crystal  symmetry  case  functional  remark  result  experiment
LiNiOS  P3m1  (112̄0) surface, t_film = 7.5 Å  PBEsol  -  work function 3.55 eV  -
CrMoCN  P3m1  (11-20) surface, 8.4 Å film  PBEsol  doubtful  work function 4.34 eV  -
wurtzite gallium arsenide  P6₃mc  (112̄0) surface, t_film = 10.2 Å  MACE-MPA-0 (machine-learned potential)  -  surface energy 0.52 J/m²  GaAs (F-43m): surface energy 0.76 J/m² (single crystal, (110) face, double cantilever beam)
Zn₃STe₂  P3m1  (112̄0) surface, t_film = 8.3 Å  PBEsol  -  electron affinity 3.58 eV  -
Al2B2N3P  Cm  (010) surface, 5.4 Å film  PBEsol  -  calculated band gap 1.84 eV  -
Zr₂N  P4₂/mnm  (001) surface, t_film = 6.6 Å  PBEsol  -  surface energy 2.45 J/m²  -
tungsten mononitride  -  (112̄0) slab, approximately 7 Å thick, with Cr on the outermost W sites  revPBE  -  net moment 0.49 μB per atom  -
Ti₄Al₃Si₅  Cm  -  r2SCAN  -  volume 14.8 Å³ per atom  -
ScVSi4  F222  (110) surface, 6.3 Å film  PBE  -  surface energy 1.63 J/m²  -
NaMgF3  Pnma  (001) surface, 10.7 Å film  PBEsol  -  calculated smallest direct gap 5.883 eV  -
ordered Hf₀.₅Ti₀.₅O₂  C2/m  (110) surface, t_film = 10.9 Å  PBE+U  -  ionization potential 7.12 eV  -
Hf2TiN3  I4/mmm  (001) surface, 6.7 Å film  PBE  -  mean distance to the nearest neighbour 2.164 Å; distance between the film's outermost nuclei 4.623 Å; shortest distance between two atoms 2.087 Å  -
La₂ScAlO₆  R3̄  -  vdW-DF-C09  -  volume 12.0 Å³ per atom  -
B1 scandium monoselenide  -  (001) surface, t_film = 10.8 Å  PBE  doubtful: it includes the strain energy of another functional's geometry  surface energy 0.21 J/m²  -
TaW  Pm-3m  (110) surface, 9.2 Å film  r2SCAN  -  density of states within about 0.2 eV of the Fermi level 0.807 states/eV per atom  -
SnPtS2Se2  P2/m  sheet, 2 layers  LDA  -  hole mass (harmonic mean over directions) 0.563 m_e  -
BiSbTe₃  R3m  nanosheet, 2L  HSE06@PBE  doubtful  electron affinity 4.23 eV  -
InTaS₂Se₂  Pm  nanosheet, 2L  r2SCAN+rVV10  doubtful  electron affinity 5.65 eV  -
ordered MoSe₀.₅S₁.₅  -  nanosheet  SCAN  -  electron affinity 4.27 eV  -
ZrWO4  Pc  -  PET-OMat-S (machine-learned potential)  -  shear modulus (Hill average) 95.31 GPa; Young's modulus (Hill average) 248.7 GPa; highest zone-centre vibration of the computed cell 726.9 cm⁻¹; Poisson's ratio (Hill average) 0.305; longitudinal speed of sound in a polycrystal 6.541 km/s; transverse speed of sound in a polycrystal 3.466 km/s  -
Hf₃S₄Se₂  -  Br substituting for S (site 1 of 2) in a sheet, 8.33% Br-doped  PBEsol  doubtful  net spin moment of the cell 0.461 μB; largest spin moment on one atom 0.028 μB  -
hcp terbium  -  -  PBEsol  not the ground state; doubtful: the run may have ended in a false, metastable or unconverged electronic or spin state  density of states within about 0.2 eV of the Fermi level 4.618 states/eV per atom; spin polarisation near the Fermi level -74.07 %; largest spin moment on one atom 7.054 μB  ordered moment 9.5 μB (hcp, for Tb, neutron diffraction)
beta-Si3N4  P63/m  (0001) surface, 7.3 Å film  HSEsol  -  electron affinity 3.50 eV  Si3N4 (amorphous): electron affinity 2 eV
ZnNi3O4  Pm-3m  -  r2SCAN  not the ground state  calculated band gap 0.86 eV  -